Computed values

r²SCAN+rVV10 predicts that initially clean m-ZrO2(001) with 8.4 HBr/nm² adsorbed (rearranged structure) (A = 1.07 nm² per surface cell) (remark: a rebuilt layer, which a real surface needn't reach; from a provisional projection) has an avg. ICOHP (O–Zr back bonds, intact), before modification, surface O binding 1 added H of -6.22 eV and a final-state average ICOHP of the unbroken back bonds to Zr of surface O atoms having 1 added H neighbors of -4.11 eV.
LAK ΔSCF on r²SCAN geometries gives an O atom (neighbours Ga at 1.81 Å (which has 3 O), Ga at 1.84 Å (4 O), Zn at 1.98 Å (4 O); 2.88 Å from the defect) at an O vacancy holding one H (charge -1; as H on metal; the missing O was bonded to 2 In and 1 Ga; nearest metals In at 1.8 Å, In at 1.8 Å, Ga at 2.1 Å, In at 3.1 Å and Ga at 3.2 Å) in amorphous In-Ga-Zn-O (In:Ga:Zn = 4:2:3) (remark: not checked against measurements; a learned potential made the glass; it may ionize in a larger cell; metals trap two of the electrons, and in HSE06 such forms are almost never as stable as charge +1; without the cell's charged background, about 0.2 eV higher per unit of positive charge) an O 1s chemical shift in binding energy, referenced to the average of all O sites in the defect-free film of 0.37 eV.
r²SCAN+rVV10 predicts that a short-circuited capacitor of wurtzite Al0.67Sc0.33N (0001) between a Pt(111) bottom electrode and an Au(111) top electrode (8 cation planes thick, ordered alloy with zigzag chains of the rarer cation, fcc Pt and fcc Au strained to fit the film, abrupt single-domain model, at the bottom electrode) (remark: this method missed its lab check; includes any change in the interface's bonding) has a change in electron Schottky barrier height on polarization reversal (P away from minus toward the electrode) of -0.35 eV and an effective screening length of the electrodes of -0.015 angstrom.
HSE06 predicts that vanadium (V, which isn't a vacancy) on Ti's site in tetragonal SrTiO3 (I4/mcm) (charge 0, spin 1/2, about C1 symmetry, nucleus: O with 1 V at 1.93 Å, 1 Ti at 1.96 Å and 2 Sr at 2.67 to 2.73 Å, 1.93 Å from the atom with the most spin) (remark: some of the distortion may be the host's own) has a ¹⁷O principal hyperfine coupling constant (smallest in magnitude) of 6.35 MHz, a ¹⁷O HFC principal value Aii (second largest in magnitude) of -8.27 MHz, a largest-magnitude principal value of the ¹⁷O hyperfine tensor of 8.45 MHz and an A_iso^core(¹⁷O) of 1.98 MHz.